Crystal & System & Theory & Remark & Absolute in-plane polar displacement of the cations with respect to the anions at mid-film [angstrom] & Absolute value of the out-of-plane polar displacement u_OOP (cations relative to anions, slab centre) [angstrom] \\
\hline
a free-standing (112) film of 8 cation layers cut from tetragonal (P42/nmc) ZrO2 & indexed on a 3.6 × 3.6 × 5.2 Å cell, with 3 × (O replaced by NH) on each face per 37 Å² cell & r2SCAN+rVV10 & not checked against measurements & 0.067 & 0.000 \\
free-standing (110) film of 7 cation layers cut from zinc blende (F-43m) GaN & clean slab, indexed to a 4.5 × 4.5 × 4.5 Å bulk cell & r2SCAN+rVV10 & not checked against measurements & 0.029 & 0.000 \\